First-principles data

formula  symmetry  case  theory  remark  result
gold gallium sulfide AuGaS₂  I4̄2d  using the AgGaS₂ cell parameters  HSE  -  ⟨d_NN⟩ 2.368 angstrom; average distance from the Au site to its 4 nearest neighbors 2.542 angstrom
BaSrHgGe  F-43m  on the lattice of BaSrHgSn  r²SCAN  -  ν_H 0.205; longitudinal sound velocity v_l (polycrystalline) 2.743 km s⁻¹; v_t (polycrystal) 1.670 km s⁻¹; Debye temperature (elastic) 167.6 K
TaNb₂MoCo₈ intermetallic  P3m1  under 2.5 GPa  rev-vdW-DF2  -  total magnetic moment per atom 0.08 Bohr magnetons per atom
Ta₁₀Nb₃ intermetallic  P1̄  -  PET-MAD-S 1.6 (machine-learned potential)  -  E_f 0.00 eV per atom
Sc₄Pd₂AgIn intermetallic  R3̄m  -0.5% isotropic strain within the (112̄0) plane  PET-OMat-S (machine-learned potential)  -  strain energy 0.394 meV atom⁻¹; average of the two in-plane principal stresses (tension taken as positive) -0.633 GPa
barium iridium platinum oxide BaIrPtO₆  P312  -  MACE-MPA-0 (machine-learned potential)  without LO-TO splitting  highest Γ-point phonon frequency 599 1/cm
ordered Mg₀.₄Zn₀.₆Se₀.₆Te₀.₄  R3m  under 1 GPa  GGA-PBEsol  -  calculated smallest direct gap 0.411 eV
LiCuHgSiS₄  I4̄  -  LDA  -  calculated energy gap 1.08 eV